Simulation summary

Crystal; Space group; System; Theory; Result
RhLi2K2O4; C2/m, No. 12; sodium-on-lithium substitution, doped with 12.5% sodium; MS1; "net spin moment of the cell 3.999 μB; largest spin moment on one atom 0.694 μB"
PdCu4Sb; F-43m; neutral N interstitial, 24-atom cell; DFT (r2SCAN); density of states within about 0.4 eV of the Fermi level 0.307 states/eV per atom
In6P2As3Sb; P1, No. 1; sulfur-on-phosphorus substitution (site 1 of 2), substitution level 1/4; hybrid DFT (HSE06); calculated gap between filled and empty levels 0.000 eV
ZnCo6Ti5; Immm, No. 71; -; DFT (PBEsol); lowest optical phonon at the zone centre (negative if imaginary) 110.6 cm⁻¹